BaRh2Cu3 (P6/mmm) by optB88-vdW (remark: doubtful: it includes the strain energy of another functional's geometry) -> energy of formation -0.05 eV/atom
GaScCO (No. 166) by LDA -> mean electron mass 0.69 m_e
BiInSe₂ (No. 160) by mBEEF -> volume 31.4 Å³/atom
NbTe₂Br₂ (No. 2) by rev-vdW-DF2 -> energy of formation -0.75 eV/atom
HfRhPtIn (I-4m2) by PET-OMat-S (machine-learned potential) -> elastic constant C44 76.65 GPa, Poisson's ratio (Hill average) 0.330, longitudinal speed of sound in a polycrystal 4.273 km/s, transverse speed of sound in a polycrystal 2.154 km/s, elastic Debye temperature 277.6 K
Fe5Rh (C2/m) by r²SCAN (remark: without LO-TO splitting) -> top optical phonon 309 cm-1
SnTe3 (P4/mmm) by LAK -> volume 34.5 Å³/atom
Ni₅Fe (No. 187) by HSE -> net moment 1.18 μB/atom
ilmenite SnCdO₃ (No. 148), +1.2% biaxial strain in the (10-10) plane by GGA-PBEsol -> lowest optical phonon at the zone centre (negative if imaginary) 99.11 cm⁻¹
AlSn₂Mn₃ (No. 65) by LDA (remark: not the ground state) -> density of states within about 0.2 eV of the Fermi level 0.864 states/eV per atom, spin polarisation near the Fermi level -9.02 %, largest spin moment on one atom 2.999 μB
B1 KCl by GLLB-SC -> mean electron mass 0.50 m_e; vs experiment: electron mass = 0.9 m_e (polaron mass, approximate, cyclotron resonance)
Mg3ZnCd (Imm2) by HSEsol -> calculated band gap 0.00 eV
ZnPtSr (No. 194) by SCAN -> volume 23.0 Å³/atom
PtNiCuAl3 (P3m1), +1.2% uniaxial strain along [1-100] by GGA-PBEsol -> calculated band gap 0.00 eV
BaCa3O4 (Pm-3m) by r2SCAN+D3(BJ)-ATM -> volume 15.9 Å³/atom
HgCdZnO₃ (No. 1) by r²SCAN -> elastic Debye temperature 196.6 K
MgAgLiSiSe₃Te (No. 1) by GGA-PBEsol -> bulk modulus 42 GPa
CdSe (No. 225) by GGA-PBEsol -> elastic constant C44 25.24 GPa, Poisson's ratio (Hill average) 0.315, longitudinal speed of sound in a polycrystal 3.970 km/s, transverse speed of sound in a polycrystal 2.063 km/s, elastic Debye temperature 244.0 K; vs experiment: CdSe (P63mc): Poisson's ratio = 0.37, longitudinal speed of sound = 3.63 km/s, Debye temperature = 181 K; CdSe (hexagonal, class 6mm, P63mc): transverse speed of sound = 1540 m/s (piezoelectrically stiffened shear mode v4D)
Ba4SeS2Te (Pmmm) by HSE -> calculated band gap 2.64 eV
CaMgTe2 (Cmcm) by HSE -> energy of formation -1.34 eV/atom
HfCuLiBr₆ (No. 146) by GGA-PBEsol -> static permittivity 7.9
Hf₂N₂Te (No. 71) by GGA-PBEsol -> volume 18.9 Å³/atom
MoGe (No. 63) by HSE12 -> density of states within about 0.2 eV of the Fermi level 0.311 states/eV per atom, mean Fermi velocity 4.597 10⁵ m/s
Ti₅NbC₆ (No. 164), +3% uniaxial strain along [0001] by r²SCAN -> lowest optical phonon at the zone centre (negative if imaginary) 101.5 cm⁻¹
VO₂ (No. 225), on the lattice of CrO2 by rSCAN -> calculated band gap 0.00 eV; vs experiment: unstrained VO2 (monoclinic M): band gap = 0.7 eV (approximate, insulating low-temperature phase)
AgCd2GaO4 (Pmn21) by r²SCAN -> volume 14.9 Å³/atom
AlCrBi₂O₆ (No. 146), on the lattice of Bi2CrGaO6 by r²SCAN -> largest spin moment on one atom 2.558 μB
InScSe₂ (No. 194), -2% biaxial strain in the (0001) plane by GGA-PBEsol -> energy relative to the unstrained cell 5.618 meV/atom, mean in-plane stress, positive in tension -1.931 GPa
MoTiGe₄ (No. 12) by r2SCAN+SOC -> density of states within about 0.2 eV of the Fermi level 0.335 states/eV per atom
Sc₂Rb₂F₄Br₃Cl (No. 107), -1.5% biaxial strain in the (001) plane by HSE -> calculated band gap 5.17 eV
Au₅AgPt₂ (No. 139) by HSE -> density of states within about 0.2 eV of the Fermi level 0.273 states/eV per atom
OsCs₂O₂F₄ (No. 12), +1.2% uniaxial strain along [001] by TPSS -> calculated smallest direct gap 1.431 eV